Within GGA-PBEsol, Al2TeSe4 in I4/m, No. 87 is found to have a B_0 of 24 GPa. Within MACE-MPA-0 (machine-learned potential), LaCuS2 in P3m1 (+2.25% shear strain between [0001] and [1-100]) is found to have a frequency of the lowest Γ-point optical mode (negative values denote imaginary frequencies) of 54.29 1/cm. hexagonal calcium hydride (initially P63/mmc) was studied in PET-OMAD-S (machine-learned potential), where its energy per atom referenced to the Pnma structure equals 40.84 meV/atom. Ti2ZnNi3Al2 in P-4m2, No. 115 was studied in GGA-PBEsol, where its B_0 equals 163 GPa.